Computed values

According to GAM, Al1 As2 Ga1 In2 Sb2 [#6] ((001) plane strained biaxially by +3%) has a volume per atom of 32.5 A^3/atom.
According to LDA, LuOF [P21/c] has a calculated band gap E$_{g}$ of 4.45 eV.
At the PBEsol level, YGe3 [Cmcm] shows a minimum optical phonon frequency ω$_{min}$ at the Γ point (imaginary modes negative) of 59.90 1/cm.
At the HSE06+D3 level, Rn [P63/mmc] (at 3 GPa) (remark: without LO-TO splitting) shows a maximum zone-center phonon frequency (no LO-TO splitting) of 64 1/cm.
According to r2SCAN, Ga1 In1 Sb2 [#156] has a minimum optical phonon frequency ω$_{min}$ at the Γ point (imaginary modes negative) of 25.40 1/cm, an average κ$_{L}$ at 300 K of 11.12 W/mK, a phonon thermal conductivity perpendicular to the c-axis at 300 K of 12.35 W/mK and a directionally averaged lattice thermal conductivity at 300 K without isotope scattering of 11.22 W/mK. As measured, Ga0.5In0.5Sb (alloy, F-43m) has a thermal conductivity of 0.053 W/(cm K), or 5.3 W/(m K) (polycrystal, 300 K).
At the PET-OMat-S (machine-learned potential) level, In4N2PAs [P3m1] shows a minimum optical phonon frequency ω$_{min}$ at the Γ point (imaginary modes negative) of 36.37 1/cm.
At the HSE06 level, C1 Ti3 [#167] shows a minimum optical phonon frequency ω$_{min}$ at the Γ point (imaginary modes negative) of -157.1 1/cm.
According to r2SCAN+rVV10, C2 Nb2 Ta1 Ti1 [#156] has a DOS within ~0.2 eV of E$_{F}$ of 0.612 states/eV per atom.
At the MACE-MPA-0 (machine-learned potential) level, MgPb2SSe2 [P-3m1] shows a minimum optical phonon frequency ω$_{min}$ at the Γ point (imaginary modes negative) of 42.44 1/cm.
At the r2SCAN level, Ge5 Si2 Sn1 [#25] shows a minimum optical phonon frequency ω$_{min}$ at the Γ point (imaginary modes negative) of 73.13 1/cm.
According to LC-ωPBE, Na2 Pt1 [#225] has a calculated band gap E$_{g}$ of 4.14 eV.
At the r2SCAN level, TiTa3N4 [P-6m2] (on the lattice of TiMo3N4) shows a phonon-limited basal-plane resistivity at 300 K of 26.17 μΩ·cm, a phonon contribution to the c-axis resistivity at 300 K of 261.5 μΩ·cm, an electron-phonon mass enhancement parameter λ of 0.511 and a mean free path l$_{e}$ of conduction electrons at 300 K of 5.100 nm.